Computed values

Q: What does r2SCAN+SOC give for a neutral Ru vacancy in Hf2RuGe2 [P4/mbm] (30-atom cell)?
A: The average DOS within approximately ±0.4 eV of the Fermi level is 0.332 states/eV per atom.

Q: What does mBEEF give for a gallium-for-gold substitution (GaAu) (site 2 of 3) in Sr2Au4InSn3 [C222] (1 out of 12)?
A: The average DOS within approximately ±0.4 eV of the Fermi level is 0.360 states/eV per atom.

Task: estimate the TASK result for Ca3Ag2Zn2P4 [P-3m1].
Answer: average DOS within approximately ±0.4 eV of the Fermi level 0.030 states/eV per atom

Task: estimate the r2SCAN+SOC result for a silicon-for-carbon substitution (SiC) (site 1 of 4) in Ta5Ti2C7 [R-3m] (14.3% Si-doped).
Answer: average DOS within approximately ±0.4 eV of the Fermi level 0.349 states/eV per atom

Q: What does HISS give for C11b Cr2Al [I4/mmm]?
A: The average DOS within approximately ±0.4 eV of the Fermi level is 0.404 states/eV per atom.

Q: What does LDA give for Y6PSe3S2 [C2/m]?
A: The average DOS within approximately ±0.4 eV of the Fermi level is 0.377 states/eV per atom.

Q: What does HSE06 give for NbTi5Si6 [Immm]?
A: The average DOS within approximately ±0.4 eV of the Fermi level is 0.415 states/eV per atom.

Task: estimate the optB88-vdW result for neutral antisite magnesium on the tin sublattice (MgSn) in MgPt6Sn [P4/mmm] (supercell size: 32 atoms).
Answer: average DOS within approximately ±0.4 eV of the Fermi level 0.665 states/eV per atom

Task: estimate the r2SCAN+rVV10 result for a tin-for-selenium substitution (SnSe) (next to 1 Ti and 2 Zr) in ordered Zr0.5Ti0.5Se2 [P2/m] (1 out of 16).
Answer: average DOS within approximately ±0.4 eV of the Fermi level 0.489 states/eV per atom

Task: estimate the r2SCAN result for a neutral hafnium vacancy defect (VHf) in Heusler HfCo2Ga (supercell size: 32 atoms) (remark: doubtful).
Answer: average DOS within approximately ±0.4 eV of the Fermi level 0.691 states/eV per atom, near-EF spin polarization -3.86 %, total spin moment per cell 10.04 μB and highest spin moment of any atom 0.932 μB

Q: What does HSE06 give for a neutral indium self-interstitial (In_i) in ordered In1.5Al2.5N3P [P3m1] (supercell size: 64 atoms)?
A: The average DOS within approximately ±0.4 eV of the Fermi level is 0.036 states/eV per atom.

Q: What does HSE06 give for a neutral copper vacancy defect (VCu) (14-fold site) in CaCu6As2 [P4/mmm] (supercell size: 36 atoms)?
A: The average DOS within approximately ±0.4 eV of the Fermi level is 0.251 states/eV per atom.

Task: estimate the optB88-vdW result for BaPtSn3 [I4mm].
Answer: average DOS within approximately ±0.4 eV of the Fermi level 0.348 states/eV per atom

Q: What does r2SCAN give for C substituting for N (site 1 of 2) in Hf4SiN3 [P63/mmc] (1 in 18) (remark: doubtful: the k-mesh, or the interpolation on it, may be too coarse)?
A: The average DOS within approximately ±0.4 eV of the Fermi level is 0.340 states/eV per atom.

Task: estimate the HSE06 result for Sc6Te3SeS2 [C2/m].
Answer: average DOS within approximately ±0.4 eV of the Fermi level 0.342 states/eV per atom

Q: What does rev-vdW-DF2 give for Pb substituting for Al (site 1 of 2) in AgAl4 [I4/m] (1 in 32)?
A: The average DOS within approximately ±0.4 eV of the Fermi level is 0.381 states/eV per atom.

Task: estimate the HSE06 result for a calcium-for-zirconium substitution (CaZr) in Zr4Co7Ge6 [Im-3m] (1 out of 8) (remark: doubtful: the average over energy may be far from the value at the Fermi level itself, and can even change the other way).
Answer: average DOS within approximately ±0.4 eV of the Fermi level 0.134 states/eV per atom

Task: estimate the LDA result for a cadmium-for-copper substitution (CdCu) in CuF3 (copper trifluoride) [Im-3] (1 out of 8).
Answer: average DOS within approximately ±0.4 eV of the Fermi level 0.479 states/eV per atom

Q: What does r2SCAN give for an aluminum-for-magnesium substitution (AlMg) (13-fold site) in Mg5Pd2Cu [Pbam] (1 out of 20)?
A: The average DOS within approximately ±0.4 eV of the Fermi level is 0.319 states/eV per atom.

Q: What does MS-B86bl give for MgTiGa2 [P4/mmm]?
A: The average DOS within approximately ±0.4 eV of the Fermi level is 0.412 states/eV per atom.

Task: estimate the optB86b-vdW result for In3Te4 [R-3m].
Answer: average DOS within approximately ±0.4 eV of the Fermi level 0.270 states/eV per atom

Q: What does r2SCAN+SOC give for an antimony-for-zirconium substitution (SbZr) (6-fold site) in hexagonal zirconium(II) oxide [P-62m] (11.1% Sb-doped)?
A: The average DOS within approximately ±0.4 eV of the Fermi level is 0.183 states/eV per atom.

Task: estimate the r2SCAN result for Ge substituting for Si (next to 5 Si, 4 V and 1 W) in TaV2W2Si10 [I4/mmm] (5% Ge).
Answer: average DOS within approximately ±0.4 eV of the Fermi level 0.269 states/eV per atom

Q: What does PBEsol give for Ni35Si [P-6m2]?
A: The average DOS within approximately ±0.4 eV of the Fermi level is 1.573 states/eV per atom, the near-EF spin polarization is -63.88 % and the highest spin moment of any atom is 0.687 μB.